Calculated properties

PBEsol gives the (10-10) surface plane of NbCo2 (P63/mmc) (12.2 Å slab) a surface energy of 3.0 J/m².
LDA predicts that the (110) surface of Al4Si (I4/m) (13.2 Å film) (remark: doubtful: it includes the strain energy of another functional's geometry) has a surface energy of 1.1 J/m².
PBEsol gives the (11-20) surface of PtNi2Cu3 (P-6m2) (5.2 Å film) a surface energy of 2.1 J/m².
r²SCAN gives the (1 0 0) surface plane of Hf4CN (I41md) (7.5 Å slab) a surface energy of 2.4 J/m².